Calculations on K₂NaNbO₈ (space group I4̄2m, no. 121) with PBEsol yield a formation energy of -1.42 eV/atom. With r2SCAN, we obtain for Ca₂AuCuP₂ (space group P6̄m2, no. 187) ((101̄0)-plane biaxial strain: -0.5%) a density of states within about 0.2 eV of the Fermi level of 0.172 states/eV per atom, an energy relative to the unstrained cell of 0.423 meV/atom and a mean in-plane stress, positive in tension of -0.716 GPa. Calculations on Ra₄As₃PH₄ (space group R3m, no. 160) with r2SCAN+D3(BJ) (remark: doubtful: it includes the strain energy of another functional's geometry) yield a formation energy of -0.83 eV/atom. With r2SCAN+D3(BJ), we obtain for Y₂Se₂S (space group P1̄, no. 2) (remark: doubtful) an electron effective mass of 0.43 m_e.